Calculations on CaRh₄As₂ (space group P4₂/mnm, #136) with r2SCAN meta-GGA yield an interband ε2 (0.5 eV) of 47, an interband ε2 (0.75 eV) of 36, an interband ε2 (1 eV) of 35, an interband ε2 (1.25 eV) of 35, an interband ε2 (1.5 eV) of 33 and an interband ε2 (2 eV) of 28. With r2SCAN meta-GGA, we obtain for Ta₄Nb₂W₃ (space group P3̄m1, #164) an interband ε2 (0.5 eV) of 77, an interband ε2 (0.75 eV) of 23, an interband ε2 (1 eV) of 14, an interband ε2 (1.25 eV) of 13, an interband ε2 (1.5 eV) of 13 and an interband ε2 (2 eV) of 19. Calculations on W5Ir6Pt (space group Immm) with r2SCAN meta-GGA yield an interband ε2 (3 eV) of 26 and an interband ε2 (5 eV) of 14. With r2SCAN meta-GGA, we obtain for NbV₃Ga₂C₂ (space group P3m1, #156) an interband ε2 (0.5 eV) of 32, an interband ε2 (0.75 eV) of 32, an interband ε2 (1 eV) of 30, an interband ε2 (1.25 eV) of 21, an interband ε2 (1.5 eV) of 18 and an interband ε2 (2 eV) of 20.